{"compound": "oxygen interstitial (O_i) in amorphous Ga-Zn oxide with Ga:Zn = 1:5", "system": "site whose q = 0 relaxed structure is a peroxide, Zn–O distances 1.90 and 1.97 Å to one O and 2.07 and 2.08 Å to its partner, n-type limit with E_F at the CBM, ½O2 reservoir", "method": "DD-PBE0", "remark": "a learned potential made the glass; not checked against measurements, and a related check on crystals missed; one site in one model", "energy required to form the defect in charge state 0 [eV]": 0.82, "energy required to form the defect in charge state -2 [eV]": -2.34}
{"compound": "Ni(CO)2 on the Al/Ni-terminated (110) surface of NiAl", "method": "r2SCAN+rVV10//rev-vdW-DF2", "remark": "the same calculation in rev-vdW-DF2 missed its lab check", "E_f (vs. Ni(s), CH4(g), H2O(g), H2(g)) [eV]": 3.57}
{"compound": "cyclo[C(CHCH)CHCHCHCH](ads) on Rh(111)", "method": "optB88-vdW//rev-vdW-DF2", "remark": "the same calculation in rev-vdW-DF2 missed its lab check", "formation energy ΔE_f with respect to gaseous CH4 and H2 [eV]": 5.70}
{"compound": "MoO(CH2CHCHCH2) adsorbed on Mo(110)", "method": "optB88-vdW//rev-vdW-DF2", "remark": "the same calculation in rev-vdW-DF2 missed its lab check; close to its periodic image, so may depend on the cell's size", "E_f (vs. Mo(s), CH4(g), H2O(g), H2(g)) [eV]": 1.14}
{"compound": "SiClF2 adsorbed on Si-terminated t-WSi2(112)", "method": "rev-vdW-DF2", "remark": "this method missed its lab check", "E_f (vs. HF(g), SiH4(g), HCl(g), H2(g)) [eV]": -4.26}
{"compound": "an O vacancy in amorphous In-Zn oxide (In:Zn = 5:1)", "system": "mean over sites, Fermi level at the conduction band minimum, against ½O2", "method": "HSE06 (relaxed in HSE06)", "remark": "a learned potential made the glass; not checked against measurements", "energy required to form the defect in charge state +2 [eV]": 2.08}
{"compound": "CH3CNHC on the (10-15) surface of ruthenium", "method": "RPBE//rev-vdW-DF2", "remark": "the same calculation in rev-vdW-DF2 missed its lab check", "ΔE_f (vs. CH4(g), NH3(g), H2(g)) [eV]": 3.57}
{"compound": "Ru(OH)/RuAl(100) (Al-terminated)", "method": "RPBE//rev-vdW-DF2", "remark": "the same calculation in rev-vdW-DF2 missed its lab check", "formation energy relative to Ru(s), H2O(g) and H2(g) [eV]": 0.41}